At the r²SCAN level, the lithium gadolinium antimonide Li<sub>3</sub>GdSb<sub>2</sub> (space group P-3m1) shows a largest atom-resolved magnetic moment of 7.07 Bohr magnetons, a saturation magnetisation μ_0M_s of 0.00 T and an E(lowest non-FM order) − E(FM) of -1 meV per magnetic atom.

According to r2SCANh, Ba<sub>16</sub>Zr<sub>12</sub>Ti<sub>3</sub>GeO<sub>48</sub> (space group Fm-3m) has a magnetic moment per atom of 0.00 Bohr magnetons per atom.

At the HSE06 level, Rb<sub>4</sub>OBr<sub>2</sub> (space group I4/mmm) shows a calculated smallest valence-to-conduction band separation at the same k-point of 1.71 eV.

According to HSE06, the barium yttrium bismuth oxide Ba<sub>2</sub>YBiO<sub>6</sub> (space group C2/m) has a calculated smallest valence-to-conduction band separation at the same k-point of 3.71 eV and a calculated band gap with SOC of 3.76 eV.

At the r²SCAN level, the (2 2 1) surface plane of strontium lanthanum gallium oxide SrLaGa<sub>3</sub>O<sub>7</sub> (space group Cmm2) shows a surface energy σ of 1.10 J m-2.

According to HSE06, CuGa<sub>3</sub>As<sub>2</sub>Se<sub>2</sub> (space group P-4m2) has a N<sub>v</sub>*K* for holes (HSE06) of 0.8, a HSE06 hole effective mass along the lightest direction of 0.51 m0, a maximum effective mass of holes over all directions with the HSE06 hybrid functional of 0.70 m0, a min[E<sub>VB1</sub>(k) − E<sub>VB2</sub>(k)] for the top two valence bands near the VBM (HSE06) of 0.06 eV, an assured hole Fermi surface complexity factor (HSE06) of 0.8 and an assured valence-band density of states effective mass at the HSE06 level of 0.50 m0.

According to r2SCANh, CaBe<sub>7</sub>Cd<sub>8</sub>Ge<sub>16</sub>P<sub>32</sub> (space group I-4) (no spin) has a ρ of 4.04 g/cc.

According to r²SCAN, SrMgO2 (space group Pnma) has a heat of formation of -2.87 eV/atom.